Calculated properties

Crystal	Symmetry	Method	Remark	Result
hexagonal FeGeN2	P63/mmc	DFT-PBEsol	-	shear sound speed (polycrystalline) 4.207 km s⁻¹; Debye temperature (elastic) 646.3 K
rhombohedral zinc hafnium fluoride ZnHfF6	R-3	optB88-vdW	doubtful	direction-averaged hole mass mh (harmonic mean) 2.761 m0
cubic SrGeF6 (strontium hexafluorogermanate)	Fm-3m	r²SCAN+rVV10+SOC	-	E_form -3.3 eV per atom
orthorhombic titanium tantalum boride TiTaB2	Amm2	DFT-r2SCAN	-	electron-phonon resistivity at 300 K 12 μΩ·cm